| Crystal | Space group | Functional | Surface energy [J/m2] |
|---|---|---|---|
| (0001)-oriented hexagonal LaScCu₄ surface | P6/mmm | r2SCAN+rVV10 | 1.42 |